First-principles data

extra H atom at an interstitial site near the amorphous HfO2/amorphous InGaZn4O7 interface, 2.7 Å into the amorphous HfO2 from interface 1, bonded to 1 O at charge +1, bonded to 1 Ga + 1 Zn at charge -1 by HSE06 (remark: one site in one model; shallow levels aren't counted) → q for E_VBM ≤ EF ≤ E_CBM in a-InGaZn4O7 1 e